{"compound": "low-density amorphous InGaZnO4 (5.24 g/cm³)", "system": "O atom (bonded to 1 In, 1 Ga and 1 Zn; 2.89 Å from the defect) at interstitial H (charge -1; as H on metal; nearest metals Ga at 1.6 Å, Ga at 1.8 Å, Ga at 2.6 Å, Zn at 2.7 Å and Zn at 3.4 Å)", "method": "LAK on r2SCAN geometries", "remark": "such values missed their lab check; a learned potential made the glass; usually not the lowest form at this charge", "quadrupole coupling C_Q of ¹⁷O [MHz]": 5.10}